Crystal, Symmetry, Functional, Result
Cs2SrZnBr6, "Fm-3m, no. 225", AM05+U, Poisson's ratio (Hill average) 0.311; longitudinal speed of sound in a polycrystal 2.878 km/s; transverse speed of sound in a polycrystal 1.508 km/s; elastic Debye temperature 153.9 K
SrLu2Se4, "Fd-3m, no. 227", DFT (PBEsol), Poisson's ratio (Hill average) 0.444
ZrAgPdAl, "F-43m, no. 216", DFT (PBEsol), Poisson's ratio (Hill average) 0.416; longitudinal speed of sound in a polycrystal 4.715 km/s; transverse speed of sound in a polycrystal 1.788 km/s; elastic Debye temperature 235.4 K
NbRhCo4, "F-43m, no. 216", PET-OMat-S (machine-learned potential), Poisson's ratio (Hill average) 0.310; longitudinal speed of sound in a polycrystal 5.681 km/s; transverse speed of sound in a polycrystal 2.978 km/s; elastic Debye temperature 428.2 K
cubic CsCdCl3, Pm-3m, DFT (PBEsol), Poisson's ratio (Hill average) 0.304; longitudinal speed of sound in a polycrystal 3.734 km/s; transverse speed of sound in a polycrystal 1.983 km/s; elastic Debye temperature 216.6 K
PtBiS, "P2_13, no. 198", DFT (PBEsol), Poisson's ratio (Hill average) 0.352; longitudinal speed of sound in a polycrystal 3.732 km/s; transverse speed of sound in a polycrystal 1.784 km/s; elastic Debye temperature 217.4 K
CaAuSb, P63mc, GAM, Poisson's ratio (Hill average) 0.298; longitudinal speed of sound in a polycrystal 3.028 km/s; transverse speed of sound in a polycrystal 1.623 km/s; elastic Debye temperature 179.3 K
Gd4O4SeS, C2/m, DFT (PBEsol), Poisson's ratio (Hill average) 0.274; longitudinal speed of sound in a polycrystal 5.075 km/s; transverse speed of sound in a polycrystal 2.831 km/s; elastic Debye temperature 364.4 K